DFT results

near-interface Zn_Hf in an a-HfO2/a-InGa3Zn2O8 stack, 6-coordinated site (all O) in amorphous HfO2, 1.3 Å away from interface 2 by hybrid DFT (HSE06) (remark: one site in one model; a metastable level; not converged with the cell's size; this method missed its lab check) -> energy of the vertical -1 → -2 charge transition level measured from the valence band edge of amorphous InGa3Zn2O8 2.61 eV, E_relax after vertical transition (-1 → -2) 1.31 eV, energy of the vertical -2 → -1 charge transition level measured from the valence band edge of amorphous InGa3Zn2O8 0.32 eV, E_relax after vertical transition (-2 → -1) 0.98 eV, ΔQ (-1/-2) 4.2 amu^½ Å